formula  space group  case  method  remark  result
InSb3S2Te4  Pm  -  r2SCAN+D3(BJ)  doubtful  hole effective mass (harmonic mean over directions) 0.234 m₀
La2Sn2O7  Fd-3m  -1% uniaxial strain along [001]  revTPSS  -  hole effective mass (harmonic mean over directions) 1.017 m₀; elastic strain energy 0.964 meV/atom; uniaxial normal stress (compression negative) -1.940 GPa
MoSeTe  Cm  -1.5% biaxial strain in the (100) plane  rev-vdW-DF2  doubtful  hole effective mass (harmonic mean over directions) 0.892 m₀
Sr2TeSe2  I4/mmm  2 GPa  LAK  -  hole effective mass (harmonic mean over directions) 0.580 m₀
MgGeO3  P4mm  in the MgTiO3 lattice  LDA  -  hole effective mass (harmonic mean over directions) 1.588 m₀
Si3Ge4  C2/m  4 GPa  SCAN  -  hole effective mass (harmonic mean over directions) 0.161 m₀
GaBN2  P-4m2  uniaxially strained by +1% along [110]  SCAN+rVV10  doubtful: the result may have an error that comes from the set-up or the analysis  hole effective mass (harmonic mean over directions) 0.562 m₀
LiH3NI  P21  -  rev-vdW-DF2  doubtful  hole effective mass (harmonic mean over directions) 1.068 m₀
Lu2CCl2  R-3m  -1% uniaxial strain along [1-100]  r2SCAN+D3(BJ)  -  hole effective mass (harmonic mean over directions) 1.023 m₀; elastic strain energy 1.117 meV/atom; uniaxial normal stress (compression negative) -1.551 GPa
GaSiO3  P-31m  +2.25% shear strain between [1-100] and [0001]  HLE17  -  hole effective mass (harmonic mean over directions) 0.662 m₀
n-decane (C10H22)  -  1.5 GPa  rVV10  doubtful  hole effective mass (harmonic mean over directions) 2.100 m₀
YAu3O6  C2/m  -  PBEsol  -  hole effective mass (harmonic mean over directions) 1.293 m₀; GH 31.48 GPa; Hill-averaged Young's modulus 85.92 GPa; νH 0.365; longitudinal wave speed cL in a polycrystal 3.997 km/s